Calculated properties

Task: estimate the HISS result for the (100) surface of monoclinic Fe₈Al₂Si (C2/m) (film 5.0 angstroms in thickness).
Answer: density of electronic states g(E) within roughly 0.2 eV on either side of the Fermi level 0.234 states/eV per atom, spin polarisation near the Fermi level -9.91 % and maximum site-projected spin moment 3.188 Bohr magnetons

Q: What does PET-OMAD-S (machine-learned potential) give for a v_Pt⁰ center (site 1 of 3) in rhombohedral Mg₂Hf₂Pt₃ (R3m) (pure-element reservoirs, 28-atom supercell)?
A: The E_form is 3.49 eV.

Task: estimate the GGA-PBEsol result for a Sn_Si⁰ center (site 2 of 7) in monoclinic GeSi₇C₇Sn (Cm) (48-atom simulation cell) (remark: doubtful: the cell isn't fully relaxed).
Answer: density of electronic states g(E) within roughly 0.4 eV on either side of the Fermi level 0.079 states/eV per atom

Q: What does r²SCAN give for Na2NiVF7 (Imma) (remark: not the ground state)?
A: The maximum site-projected spin moment is 1.753 Bohr magnetons.

Q: What does GGA-PBEsol give for a Sb_Te center (4-fold site) in monoclinic Tl₂Te₃ (C2/m) (1/18 substitution)?
A: The a-axis lattice constant is 10.21 Å, the b is 8.220 Å, the lattice parameter c is 4.227 Å, the average distance from the dopant site to its 4 nearest neighbors is 3.055 Å and the ΔV_atom/V_atom is -0.659 %.

Q: What does r2SCAN+rVV10 give for an Ag_Co⁰ center (next to 4 Ag, 6 Co and 2 Ni) in monoclinic Co₄Ni₃Ag (P2/m) (pure-element reservoirs, 32-atom supercell)?
A: The E_form is 0.86 eV.

Q: What does TASK give for the (010) surface of monoclinic Cs₂CdAsH (P2₁/m) (film 4.5 angstroms in thickness)?
A: The VBM depth below vacuum is 2.47 eV.

Q: What does GGA-PBEsol give for Cu substituting for Sn in cubic BaSnO3 (Pm-3m) (1 in 7)?
A: The calculated largest spacing between adjacent energy levels near the Fermi level is 0.770 eV and the calculated electronic gap between occupied and empty levels is 0.000 eV.
When undoped BaSnO3 (cubic perovskite, Pm-3m) is measured, the band gap is 3.0 eV (indirect, approximate).

Task: estimate the HSE result for the (001) surface of orthorhombic Ta₃WRu₂ (Imma) (film 6.7 angstroms in thickness).
Answer: work function Φ 4.81 eV

Task: estimate the vdW-DF-cx result for Ti6In2Se (Fm-3m) (remark: doubtful: the gap is so narrow that the bands may be crossed or inverted).
Answer: calculated band gap 0.12 eV

Task: estimate the HSE06+D3 result for a freestanding sheet of trigonal Hf₃S₅Te (P31m) (4-layer-thick film).
Answer: cleavage energy Ecl 0.24 J m⁻²

Q: What does GGA-PBEsol give for tetragonal Pd₂CuAl₃ (P4/mmm)?
A: The atomic volume is 13.8 Å3/atom.